Calculated properties

When a neutral Al vacancy in rock-salt AlAs in Fm-3m (54-atom cell, Al-rich) is calculated with LAK (remark: doubtful: it includes the strain energy of another functional's geometry), the formation energy is 0.94 eV.

We ran MACE-MPA-0 (machine-learned potential) on a neutral Al-on-Sb antisite (site 5 of 7) in InGa4Al2Sb7 in P1 (28-atom cell, from the pure elements) and found that its formation energy is 1.19 eV.